Computed values

Q: What does PBE0-D3(BJ) give for the gas-phase reaction CuCl(vtms) → CuCl + SiMe3(vinyl) (vtms: vinyltrimethylsilane)?
A: The r_min(Cu–C), leaving ligand, reactant is 2.012 Å, the r_max(Cu–C), leaving ligand, reactant is 2.021 Å, the cumulative Wiberg-Mayer bond order of the leaving ligand to the remaining fragment is 0.63, the q_Bader(leaving ligand) in the reactant is 0.06 e and the electronic dissociation energy to unrelaxed fragments is 196 kJ/mol.